DFT results

BiGeSbTe₄ in R3m, No. 160 was studied in rev-vdW-DF2, where its hole effective mass m_h* harmonically averaged over directions equals 0.070 m_0.

P substituting for O (P(O)) (next to 1 Ir and 2 Ti) in IrO₄Ti in Pmmm, No. 47 (1 in 16) was studied in PBE, where its density of states N(E) averaged over approximately E_F ± 0.4 eV equals 0.328 states/eV per atom.